First-principles data

TaWC2 (space group P4/mmm, tetragonal) was studied in r2SCAN (remark: doubtful: the cell and its end members may not have kept one structure), where its formation energy referenced to the Fm-3m phases of TaC and WC equals -4.335 meV per atom.